At the HSE06 level, a N dopant on a C site (site 2 of 5) in orthorhombic Si8C7Ge (Pmm2, no. 25) (substitution level 1/14) shows a ΔE_sub of 0.1 eV.
At the GGA-PBEsol level, a Ga dopant on a Ge site in rhombohedral Li2BaCd2Ge2 (R-3m, no. 166) (substitution level 1/8) shows a ΔE_sub of 0.5 eV.
According to HSE06, a Mn dopant on a Sn site in stannite Cu2CdSnSe4 (I-42m, no. 121) (substitution level 1/4) (remark: doubtful: it includes the strain energy of another functional's geometry) has a ΔE_sub of 0.6 eV.
According to HSE06, an Ag dopant on a Cd site in orthorhombic CdZn2S3 (Imm2, no. 44) (substitution level 1/5) (remark: doubtful: it includes the strain energy of another functional's geometry) has a ΔE_sub of 2.5 eV.
According to SevenNet-0 (machine-learned potential), Pt substituting for Ag in SrAgCuSi2 (I-4m2) (1 in 5) has a ΔE_sub of -1.7 eV.
At the N12 level, a S dopant on a Br site in tetragonal Ba2F2BrI (P4mm, no. 99) (substitution level 1/4) (remark: doubtful: it includes the strain energy of another functional's geometry) shows a ΔE_sub of 2.8 eV.
At the SevenNet-0 (machine-learned potential) level, As substituting for Si (next to 1 Hf, 5 Si, 1 Ta and 3 V) in HfTaVSi6 (P2) (1 in 24) shows a ΔE_sub of 0.2 eV.
According to r2SCAN+SOC, a Cd dopant on an As site in cubic Cu3AsS4 (P-43m, no. 215) (substitution level 1/4) has a ΔE_sub of -0.9 eV.